DFT results

| Compound | Symmetry | System | Functional | Remark | Result |
|---|---|---|---|---|---|
| rhombohedral Ti₂Ge₃C₅ | R3m | - | DFT (r2SCAN) | - | ρ_calc 5.003 g cm⁻³; average nearest-neighbor distance 1.994 Å; lattice parameter along the a axis 3.270 Å; c-axis length 40.18 Å; average distance from the Ge site to its 4 nearest neighbors 1.994 Å |
| tetragonal AuCu₃ intermetallic | I4/mmm | - | DFT (PBEsol) | - | basal-plane ρλ 8.383 10⁻¹⁶ Ω m²; ρλ along the c-axis 7.391 10⁻¹⁶ Ω m² |
| SrCuTeF | P4/nmm | +1.2% uniaxial strain along [100] | TASK | - | calculated minimum vertical band gap 2.206 eV |
| orthorhombic HfTi₂Si₆ (hafnium titanium silicide) | C222 | - | AM05 | - | D(E) averaged from about 0.2 eV below to about 0.2 eV above E_F 0.399 states/eV per atom |
| triclinic Cu₃V₂O₈ (copper vanadium oxide) | P-1 | - | DFT (PBEsol) | doubtful: it relaxed to a cell whose proportions differ from the given one's by over 8% | D(E) averaged from about 0.4 eV below to about 0.4 eV above E_F 0.319 states/eV per atom; spin polarization P close to the Fermi level -37.27 %; largest on-site spin moment 0.505 Bohr magnetons |
| SnHgBe2Te4 | P3m1 | - | DFT (PBEsol) | - | cell volume per atom 28.7 Å^3/atom |
| tetragonal Nb₃Cr intermetallic | P4/mmm | - | SevenNet-l3i5 (machine-learned potential) | without LO-TO splitting | top zone-centre optical mode 247 cm-1 |
| Be2SnGeP4 | I-4 | - | DFT (r2SCAN) | - | harmonic average of the effective mass of holes over crystal directions 0.252 mₑ |